* ordered In₀.₅Ga₀.₅Te (P6₃mc): PET-OMAD-S+D3(BJ) (machine-learned potential) cell volume per atom 30.3 Å³ per atom